Simulation summary

RPBE//r²SCAN+rVV10 gives the reaction O-SiMe2(NMe2)* + H2O → O-SiMe(NMe2)(OH)* + CH4 (co-reactant's ligand exchange; following O-H* + SiMe2(NMe2)2 → O-SiMe2(NMe2)* + HNMe2; the grafted Si is bonded to one O of the surface) on silanol-terminated SiO2(101) in the α-cristobalite structure, αOH = 4.9 OH/nm² (single silanols only) (surface supercell of 1.63 nm²) (remark: not checked against measurements) a binding energy before reaction (negative if bound) of -0.36 eV, a reaction energy from separated reactants to separated products of -1.20 eV, an energy of the separated products relative to the separated reactants, at the best site found of -1.19 eV, an energy change from separated reactants to products still adsorbed on the surface of -1.13 eV and an E_des of the gaseous product of -0.08 eV.
rev-vdW-DF2//r²SCAN+rVV10 predicts that the etch step (*Si)GeH2F + H2O(g) → *SiH + GeH2F(OH)(g) (H2O breaking the last Ge-Si back bond) on hydrogen-terminated silicon (111) with one Si-H bond per top-layer atom (in-plane cell area of 1.15 nm²) (remark: not checked against measurements) has a binding energy of the reactant to the surface (negative if bound) of -0.28 eV, a reaction energy from separated reactants to separated products of 0.18 eV, a relative energy of the adsorbed product state (separated reactants = 0) of 0.01 eV and a desorption energy of the gas-phase product of 0.17 eV.